Within DFT (PBEsol), Nb2CN (P-6m2, hexagonal) (on the lattice of Zr2CN) is found to have a density of states within about 0.2 eV of the Fermi level of 0.486 states/eV per atom.